Calculated properties

Within r2SCAN+rVV10, the band of the umbrella of CH3 bonded to Si (2 modes per cell) at the reacting site after the step O-H* + SiMe3(NC4H8) → O-SiMe2(NC4H8)* + CH4 on (101) surface of α-cristobalite SiO2 with 4.9 Q³ silanols/nm² (A_cell = 1.6 nm²) (remark: not checked against measurements; the product may have lower forms) is found to have an I_IR per cell (E ⊥ surface) of 22 km/mol.
The band of the antisymmetric C-H stretch of CH3 bonded to C (6 modes per cell) at the reacting site after the step N-H* + Hf(NEtMe)4 → N-Hf(NEtMe)3* + HNEtMe on NH2/H-terminated Si(100)-(2×1) (one of each per dimer, all NH2 on the same side of the dimer row) (A_cell = 1.2 nm²) was studied in DFT (PBEsol) (remark: not checked against measurements; the product may have lower forms), where its I_IR per cell (E ⊥ surface) equals 24 km/mol.